Q: What does r2SCAN give for the (100) surface of ThCr2Si2-type Co2SrSi2 (7.8 Å thick layer)?
A: The work function Φ is 3.8 eV.

Q: What does PBEsol give for Se-site Cl (next to 1 Ge, 3 Li and 2 Zr) in Li2GeZrSe4 [P2/m] (substitution level 1/16)?
A: The near-Fermi-level density of states (DOS, window half-width ≈ 0.4 eV) is 0.108 states/eV per atom.

Task: estimate the HSE06 result for In2Hg4AuLiS8 [Pm].
Answer: average distance d_avg from Li to the 4 nearest atoms 2.472 Å and average distance d_avg from Au to the 4 nearest atoms 2.719 Å

Task: estimate the HSE06 result for a neutral Hf vacancy in Ta3HfSi2 [Fmm2] (periodic cell with 36 atoms).
Answer: near-Fermi-level density of states (DOS, window half-width ≈ 0.4 eV) 0.440 states/eV per atom

Q: What does HSE12 give for the (110) surface of PdTa2 [Fmmm] (13.8 Å thick layer)?
A: The near-Fermi-level density of states (DOS, window half-width ≈ 0.2 eV) is 0.531 states/eV per atom.

Q: What does r2SCAN give for W substituting for Hf in HfTiGa2 [P4/mmm] (1 in 8)?
A: The near-Fermi-level density of states (DOS, window half-width ≈ 0.4 eV) is 0.567 states/eV per atom.

Q: What does HSE12s give for a free-standing 2D crystal of PVS4 [C2/m] (1-layer) (remark: doubtful)?
A: The CBM depth below vacuum is 5.3 eV.

Q: What does r2SCAN give for the (010) surface of Cd5STe4 [Cm] (9.0 Å film)?
A: The computed bandgap is 1.9 eV.

Task: estimate the r2SCAN result for the (110) surface of HgBeS2 [I-42d] (7.7 Å thick layer).
Answer: IP 6.4 eV

Q: What does r2SCAN+D4 give for the (100) surface of AlLa2Si [P2_1/m] (5.8 Å thick layer)?
A: The surface formation energy is 1.2 J/m^2.

Q: What does HSE12s give for the (100) surface of Pt4Pd3Sb [I4/mmm] (9.9 Å film)?
A: The computed bandgap is 0.0 eV.

Q: What does PET-MAD-S 1.6 (machine-learned potential) give for the (110) surface of Ba5Ga [P4/mmm] (5.8 Å film)?
A: The surface formation energy is 0.3 J/m^2.

Q: What does PBEsol give for a neutral F vacancy in Co2PbF6 [P-31m] (27-atom supercell, elemental reference states)?
A: The E_f is 3.8 eV.

Task: estimate the HSE06 result for Bi-site Ti in BiSrO2Br [P2_1/m] (substitution level 1/6).
Answer: computed largest energy gap near the Fermi level 2.923 eV, computed E_LUMO − E_HOMO 2.923 eV, total spin moment m_s of the cell 1 Bohr magnetons and maximum local spin moment 0.567 Bohr magnetons

Task: estimate the PBEsol result for a neutral In vacancy (site 3 of 3) in Al4In3P6As [Cm] (periodic cell with 42 atoms).
Answer: computed largest energy gap near the Fermi level 1.270 eV and computed E_LUMO − E_HOMO 0.000 eV

Task: estimate the LDA (VWN) result for Bi4CaSrLi8 [P2/m] (remark: doubtful).
Answer: conduction-band effective mass 0.32 m_e

Task: estimate the PBEsol result for a neutral Pt vacancy (4-fold site) in NiPt3Ca2Si4 [P-4m2] (30-atom supercell, elemental reference states).
Answer: E_f 2.5 eV

Task: estimate the SevenNet-l3i5 (machine-learned potential) result for O-site C in BiLa3O [R-3m] (substitution level 1/7).
Answer: energy of substitution 4.4 eV

Task: estimate the HSE12 result for the (100) surface of GaCd2AgS4 [I-42m] (5.7 Å thick layer).
Answer: CBM depth below vacuum 4.2 eV

Task: estimate the r2SCAN result for Pt5PdCu6 [P2/m].
Answer: atomic volume 13 Å³/atom

Task: estimate the HSE12+SOC result for Y-site Mg in hexagonal YSi2 (substitution level 1/8).
Answer: near-Fermi-level density of states (DOS, window half-width ≈ 0.4 eV) 0.429 states/eV per atom

Q: What does MS-B86bl give for the (001) surface of CuSbS2 [C2/c] (5.3 Å thick layer)?
A: The CBM depth below vacuum is 4.2 eV.
In experiments on CuSbS2 (phase not stated), the electron affinity is 3.43 eV (measured ionisation energy minus 300 K indirect gap, XPS and optical absorption).

Task: estimate the N12-SX result for the (11-20) surface of InCuS2 [R3m] (5.8 Å thick layer).
Answer: IP 5.2 eV
In experiments on InCuS2 (I-42d), the ionisation energy is 5.05 eV.

Task: estimate the r2SCAN+rVV10 result for the (10-11) surface of RaAs2O6 [P-31m] (3.5 Å film).
Answer: surface formation energy 0.5 J/m^2